First-principles data

| crystal | case | method | remark | quadrupole coupling constant C_Q of ¹¹⁵In [MHz] |
|---|---|---|---|---|
| amorphous-phase InGaZnO4 | In atom (bonded to 5 O; 3.93 Å from the defect) at interstitial H (charge -1; as a hydroxyl; nearest metals Ga at 2.4 Å, Zn at 2.7 Å, In at 2.7 Å, Ga at 2.9 Å and Ga at 3.0 Å) | LAK on r2SCAN geometries | such values missed their lab check, which had only other elements; a learned potential made the glass; metals trap two of the electrons, and in HSE06 such forms are almost never as stable as charge +1; includes a lasting rearrangement of the glass | 108 |